When tetragonal Ni₉Pt₂Co (P4/mmm, no. 123) is calculated with EAM (force field), the elastic constant C44 is 109.2 GPa, the VRH Poisson's ratio is 0.337, the polycrystalline longitudinal sound velocity is 4.973 km/s, the transverse elastic wave velocity in the polycrystal is 2.467 km/s and the elastic Debye temperature θD is 367.7 K.
We ran LDA on orthorhombic Al₅As₃Se₃ (Pmm2, no. 25) (at 0.5 gigapascals) and found that its theoretical minimum direct band gap is 1.194 eV.
When triclinic C₄H₆N₄O₃S₂ (P1̄, no. 2) (-1.5% (100) biaxial strain, out-of-plane dimension fixed) is calculated with LDA (remark: doubtful), the effective mass of electrons is 3.12 m_e.
When monoclinic PtPdTi₁₀ (C2/m, no. 12) is calculated with EAM (force field), the arithmetic mean of the Voigt and Reuss shear moduli is 30.92 GPa, the Young's modulus (Voigt–Reuss–Hill average) is 85.91 GPa, the VRH Poisson's ratio is 0.389, the polycrystalline longitudinal sound velocity is 5.248 km/s, the transverse elastic wave velocity in the polycrystal is 2.234 km/s and the elastic Debye temperature θD is 290.0 K.
When BeHg3S2Te2 (R3m) is calculated with optB88-vdW, the theoretical VBM–CBM gap is 0.00 eV.
We ran SOGGA11 on tetragonal FeBr₄ (I4̄2m, no. 121) and found that its DOS near EF (about ±0.2 eV) is 0.985 states/eV per atom, its spin polarization P close to the Fermi level is 99.97 % and its maximum site-projected spin moment is 3.164 Bohr magnetons.
When In4Sn4SbAs3 (P-43m) is calculated with PBEsol (remark: doubtful), the DOS near EF (about ±0.4 eV) is 0.334 states/eV per atom.
We ran r2SCAN on Cr2Pd3Pt3 (Fmmm) (spins ferromagnetic) and found that its DOS near EF (about ±0.4 eV) is 1.130 states/eV per atom, its spin polarization P close to the Fermi level is 43.40 % and its maximum site-projected spin moment is 3.213 Bohr magnetons.